Calculated properties

Formula	Space group	Case	Functional	Remark	Work function [eV]
orthorhombic TaPd₃	Pmmn	(100) slab, thickness t = 6.8 Å	DFT-HSE06	-	4.7
tetragonal Ti₂TaNbN₄	I4/mmm	(100) slab, thickness t = 8.6 Å	HSEsol	-	2.9
PtPd4	I4/m	(110) surface, 8.7 Å film	DFT-HSE06	-	5.0
Mg3Y3Au2Cu	P-62m	(10-10) surface, 19.6 Å film	DFT-r2SCAN	-	3.2
orthorhombic Y₃Cu₂	Cmmm	(100) slab, thickness t = 6.6 Å	DFT-PBEsol	-	3.2
Hf2Nb2CN2	Imm2	(100) surface, 8.8 Å film	DFT-HSE06	-	3.1
tetragonal Fe₅GaAl₄	P4/mmm	(110) slab, thickness t = 6.0 Å	DFT-PBEsol	-	4.8
HfTaS2Se2	Cm	sheet, 2 layers	HSE06+D3(BJ)	doubtful	5.4
tetragonal Nb₄VRu	P4/mmm	(101) slab, thickness t = 9.0 Å	DFT-HSE06	-	3.5
orthorhombic Ir₂RhAl₈	Immm	(001) slab, thickness t = 17.1 Å	DFT-HSE06	-	4.7
Sc2ZrCoCu2Al3	Amm2	(010) surface, 5.7 Å film	DFT-r2SCAN	-	3.2
tetragonal Ir₄PtAl₅	P4/mmm	(110) slab, thickness t = 6.2 Å	DFT-PBEsol	-	5.0
Nb5VW4	P4/mmm	(101) surface, 12.5 Å film	vdW-DF3-opt1	-	4.1
tetragonal Ru₂CuAl₃	P4/nmm	(100) slab, thickness t = 10.6 Å	DFT (LDA)	-	4.9
ZrRuRhGa	F-43m	(110) surface, 11.0 Å film	DFT-r2SCAN	-	4.1
AgCu₇	-	(100)-cut slab, thickness ~7 Å, Ti replacing the outermost Ag atoms	DFT-HSE06	-	4.3
cubic ZrPtIn	F4̄3m	(110) slab, thickness t = 4.5 Å	DFT-r2SCAN	-	4.3
cubic MgTi₄O₈	F4̄3m	(001) slab, thickness t = 12.6 Å	HISS	-	3.0
Zr₃RhCo₂Ga₃	-	(101̄0)-cut slab, thickness: approx. 12 Å, indexing: ordered cell, substitution: Ni for outermost Co	DFT-r2SCAN	-	4.0
YPd₂Au₈	-	(100)-cut slab, thickness: approx. 7 Å, indexing: ordered cell, substitution: Li for outermost Au	DFT-PBEsol	-	4.0
CaCu₉Cd₂	-	(100)-cut slab, thickness ~8 Å, Zn replacing the outermost Cd atoms	DFT-r2SCAN	-	4.5
ThCr2Si2-type BaRh₂As₂	I4/mmm	(101) slab, thickness t = 7.7 Å	WC	-	3.4
hexagonal Mg₄Pd₂GaAl	P6̄m2	(112̄0) slab, thickness t = 10.9 Å	DFT-PBEsol	-	4.2
orthorhombic Ni₃Sn₂Sb	Cmcm	(100) slab, thickness t = 11.8 Å	DFT-HSE06	-	4.6